RPBE on rescaled r2SCAN geometries gives Br trapped at a vacancy of Al in TiAl (P4/mmm, no. 123) (Br neighboring 8 Ti and 4 Al, vacancy creation included, reference states: Br2(g) for added Br, elemental aluminum for removed Al) (remark: not checked against measurements; run without spin, though r2SCAN would give the crystal moments) a solution energy (without zero-point energy) of 2.44 eV and a solution energy (with zero-point energy from r2SCAN) of 2.45 eV.